Calculated properties

PET-OMAD-S (machine-learned potential) run on GeO₂ (germanium(IV) oxide) (space group C222₁, no. 20) (remark: without LO-TO splitting) finished: highest zone-center phonon = 1029 cm-1 [measured: GeO2 (rutile, P42/mnm): highest zone-centre phonon 870 cm⁻¹ (B2g Raman)]